Simulation summary

When Hg3ZnS4 in R3m is calculated with hybrid DFT (HSE06), the heat of formation is -0.41 eV/atom.
When monoclinic AuInTe₄ in C2/m (-3% (001) biaxial strain) is calculated with DFT-PBEsol, the lattice constant a is 12.52 Å, the b lattice parameter is 4.093 Å and the ⟨d_NN⟩ is 2.789 Å.
We ran DFT (r2SCAN) on Zn7S6Se in R3m (remark: without LO-TO splitting) and found that its highest Γ-point phonon frequency is 340 cm^-1.
We ran DFT (r2SCAN) on tetragonal LiYSn₂ in I4/mmm (remark: without LO-TO splitting) and found that its highest Γ-point phonon frequency is 265 cm^-1.
We ran MVS on Ge2SSe3 in Cm and found that its conduction-band effective mass is 0.55 m₀.
When monoclinic Ba₆STeSe₄ in C2/m is calculated with SCAN (remark: doubtful: it includes the strain energy of another functional's geometry), the heat of formation is -2.30 eV/atom.
When monoclinic SrHfV₂O₈ in C2/m (-1.5% [001] uniaxial strain) is calculated with DFT (r2SCAN), the distance from oxygen to the furthest atom in its first coordination sphere is 1.754 Å and the ⟨ε_⊥⟩ is 0.458 %.
When trigonal Mg₂Al₂Te₄Se in P3̄m1 (-0.5% [11̄00] uniaxial strain) is calculated with rVV10, the E_strain is 0.127 meV per atom and the stress along the uniaxial loading direction (positive for tension) is -0.277 GPa.
We ran Stillinger-Weber (force field) on CdZn4S2Te3 in R3m and found that its atomic volume is 25.9 Å³ per atom.
We ran LAK on B8 aluminum phosphide and found that its N(E) within ~0.2 eV of E_F is 0.093 states/eV per atom.
We ran DFT (r2SCAN) on Ir (iridium) (-0.8% (111) biaxial strain) and found that its lattice constant a is 3.831 Å, its volumetric mass density is 22.72 g cm⁻³, its ⟨d_NN⟩ is 2.697 Å, its shortest bond length from Ir to its first coordination sphere is 2.697 Å, its distance from iridium to the furthest atom in its first coordination sphere is 2.720 Å and its relative change in the (111) interplanar spacing is 0.450 %. When unstrained Ir (Fm-3m) is measured, the density is 22.55 g/cm³ (299 K, X-ray). When unstrained Ir (fcc, Fm-3m) is measured, a = 3.839 Å (293 K).
When SnSi5 in I-4m2 is calculated with PET-OMAD-S (machine-learned potential), the arithmetic mean of the Voigt and Reuss shear moduli is 37.93 GPa, the VRH Young's modulus is 97.63 GPa, the C11 is 136.5 GPa, the C12 is 37.92 GPa, the C13 is 56.91 GPa and the C33 is 111.6 GPa.
We ran HSE03 on rhombohedral ordered AlP₀.₂Sb₀.₈ in R3m (under an applied pressure of 3 GPa) and found that its theoretical E_gap is 0.85 eV.
We ran DFT (r2SCAN) on trigonal ordered MgSe₀.₅Te₀.₅ in P3m1 and found that its atomic volume is 29.8 Å³ per atom.
We ran GFN1-xTB (tight binding) on rock-salt lead selenide in Fm3̄m (+1% (110) biaxial strain) and found that its E_strain is 2.789 meV per atom and its mean in-plane stress σ_∥ (positive = tensile) is 1.673 GPa.
When tetragonal ZnNiP in P4/nmm is calculated with hybrid DFT (HSE06), the N(E) within ~0.2 eV of E_F is 0.282 states/eV per atom, the arithmetic mean of the Voigt and Reuss shear moduli is 61.64 GPa, the VRH Young's modulus is 161.0 GPa, the C11 is 210.3 GPa, the C12 is 80.60 GPa and the C13 is 99.40 GPa.
When orthorhombic FeC₄O₄ in Ibam (in the unit cell of RuC₄O₄) is calculated with r2SCAN+rVV10, the theoretical minimum vertical band gap is 2.001 eV.
We ran DFT (r2SCAN) on orthorhombic NiCuAl in Imma (remark: without LO-TO splitting) and found that its highest Γ-point phonon frequency is 571 cm^-1.
We ran rSCAN on AgIr7 in P4/mmm (-1.5% biaxial strain in the (110) plane) and found that its theoretical E_gap is 0.00 eV.
When CsRbAuBr in F-43m is calculated with DFT-PBEsol, the C44 is 7.91 GPa, the Hill-averaged Poisson ratio is 0.259, the longitudinal sound velocity v_l (polycrystalline) is 2.176 km s⁻¹, the v_t (polycrystal) is 1.242 km s⁻¹ and the Debye temperature Θ_D from the average sound velocity is 124.6 K.
We ran DFT (LDA) on orthorhombic GaS (gallium(II) sulfide) in Pnnm and found that its heat of formation is -0.67 eV/atom. Measurements on GaS (P63/mmc) find a formation enthalpy of -50 kcal/mol (298 K).
When tetragonal Fe₂Ni₃Pt in P4/mmm is calculated with SevenNet-l3i5 (machine-learned potential), the arithmetic mean of the Voigt and Reuss shear moduli is 76.11 GPa, the VRH Young's modulus is 206.3 GPa, the C11 is 369.7 GPa, the C12 is 130.8 GPa, the C13 is 212.1 GPa and the C33 is 290.1 GPa.
When orthorhombic Ta₂WVC₄ in Pmm2 is calculated with PBEsol+DMFT, the highest long-lived on-site d-electron moment in the paramagnetic (PM) phase is 0.312 μB, the maximum short-time (τ = 0) d-shell moment is 1.763 μB and the mass enhancement m*/m is 1.108.
We ran PET-MAD-S 1.6 (machine-learned potential) on tetragonal TaRu₂Si in P4/mmm and found that its lowest zone-centre optic mode frequency (negative when imaginary) is 112.1 cm^-1.